bare Ge(100) p(2×2) surface with tilted dimers, surface Ge atom (bonded to 3 Ge, and to Cl of the adsorbate; 0.7 Å below the adsorbate-free surface's top heavy atom) beside intact adsorbed TaCl5, adsorbed at a surface density of 0.78 × 10¹⁴ per cm² / PBEsol ΔSCF on r2SCAN+rVV10 geometries (remark: its lab check passed, but had no case like this; a 3p hole stands in for the 3d one) / core-level Ge 3d5/2 binding energy (from the vacuum level of the adsorbate-free surface, calibrated to one measured line): 34.13 eV / core-level Ge 3d5/2 binding-energy shift (relative to the substrate's own line): 0.30 eV